Ag1 Pd1 Zr1 in P6_3/mmc, No. 194
functional: r²SCAN
permittivity at 633 nm (ε1): -4.3
permittivity at 633 nm (ε2): 9.1

Y2Au4Ga5 in Fmmm
functional: r²SCAN
permittivity at 633 nm (ε1): -11
permittivity at 633 nm (ε2): 30

Pd2Zn3Al in C2/c
functional: r²SCAN
permittivity at 633 nm (ε1): -8.0
permittivity at 633 nm (ε2): 14

Al3 Pd4 Y2 Zn1 in P-4m2, No. 115
functional: r²SCAN
permittivity at 633 nm (ε1): -11
permittivity at 633 nm (ε2): 8.3

Al1 N1 Zr2 in R-3m, No. 166
functional: r²SCAN
permittivity at 633 nm (ε1): 3.8
permittivity at 633 nm (ε2): 23

Co2 In1 Np2 in P4/mbm, No. 127
functional: r²SCAN
permittivity at 633 nm (ε1): -2.1
permittivity at 633 nm (ε2): 23

Hf5Sn2C3 in R-3m
functional: r²SCAN
permittivity at 633 nm (ε1): 3.2
permittivity at 633 nm (ε2): 18

Ba2 Mg5 Zn12 in R-3m, No. 166
functional: r²SCAN
permittivity at 633 nm (ε1): -18
permittivity at 633 nm (ε2): 21

Bi2 Ir1 Mg6 in P-62m, No. 189
functional: r²SCAN
permittivity at 633 nm (ε1): 4.2
permittivity at 633 nm (ε2): 19

Hf1 Rh3 Sc2 Si3 in Amm2, No. 38
functional: r²SCAN
permittivity at 633 nm (ε1): 5.1
permittivity at 633 nm (ε2): 16

Ag2 Au15 Ba2 in R-3m, No. 166
functional: r²SCAN
permittivity at 633 nm (ε1): -13
permittivity at 633 nm (ε2): 11

ZrTa2P in Cmcm
functional: r²SCAN
permittivity at 633 nm (ε1): 3.2
permittivity at 633 nm (ε2): 23

ordered Ba0.5Sr0.5Sb2 in Pm, No. 6
functional: r2SCAN+rVV10
permittivity at 633 nm (ε1): 9.7
permittivity at 633 nm (ε2): 14

Ba3 Te4 Y1 in Cmmm, No. 65
functional: r2SCAN+rVV10
permittivity at 633 nm (ε1): 4.7
permittivity at 633 nm (ε2): 0.38

As2 Mg1 Zr2 in P4/mbm, No. 127
functional: r²SCAN
permittivity at 633 nm (ε1): 7.9
permittivity at 633 nm (ε2): 18

Pd4 Sc2 Sn1 Zn1 in R-3m, No. 166
functional: r²SCAN
permittivity at 633 nm (ε1): -4.3
permittivity at 633 nm (ε2): 6.8